TlSb2O4Br (space group P4/mmm) by LDA => enthalpy of formation -1.34 eV per atom
tetragonal C3Hf4N (space group P4/mmm, No. 123) by PET-MAD-S 1.6 (machine-learned potential) => enthalpy of formation -1.37 eV per atom